| Crystal | Symmetry | Case | Functional | Remark | Result |
|---|---|---|---|---|---|
| Ba₃WO₆ | #148 | (0001) biaxial strain, ε = -0.8% | r²SCAN | - | unit-cell parameter a 10.24 Å; c-axis length 12.16 Å; crystal density 6.244 g/cc; average distance from each atom to its closest neighbor 2.151 Å; distance from tungsten to the closest atom in its first coordination shell 1.943 Å; maximum first-shell bond length around tungsten 1.951 Å |
| Ge₂SSe | - | nanosheet, ε_biax = +4.8% in plane | GGA-PBE | without LO-TO splitting | maximum zone-center phonon frequency (no LO-TO splitting) 315 1/cm |
| HfNbTe₄ | #10 | - | rev-vdW-DF2 | - | formation energy -0.60 eV atom⁻¹ |
| NaYZr₂O₆ | #225 | - | MACE-MPA-0 (machine-learned potential) | without LO-TO splitting | maximum zone-center phonon frequency (no LO-TO splitting) 871 1/cm |
| 1T-Li₂MnO₂ | - | +1% [0001] uniaxial strain | GGA-PBEsol | without LO-TO splitting | maximum zone-center phonon frequency (no LO-TO splitting) 569 1/cm |
| ScMoMnCo | #99 | - | LDA | - | net spin moment 0.20 μB per atom |
| PbCaHfZrO₆ | #216 | - | GGA-PBEsol | - | volume 13.8 Å³ per atom |
| Sn9Si3O16 | C222 | +1.5% biaxial strain in the (001) plane | r²SCAN | - | volume 14.8 Å³ per atom |
| Pt₂TaSi | #26 | - | GGA-PBE | - | density of electronic states g(E) within roughly 0.2 eV on either side of the Fermi level 0.487 states/eV per atom |
| Sr₂ScReO₆ | #225 | (001) biaxial strain, ε = +1.5% | r²SCAN | doubtful | net spin moment 0.20 μB per atom |
| InBAlN₃ | #4 | - | GGA-PBEsol | - | distance from boron to the closest atom in its first coordination shell 1.584 Å; maximum first-shell bond length around boron 1.654 Å |
| Sc₃AlN₄ | #8 | - | GGA-PBEsol | doubtful: it relaxed to a cell whose proportions differ from the given one's by over 8% | volume 12.4 Å³ per atom |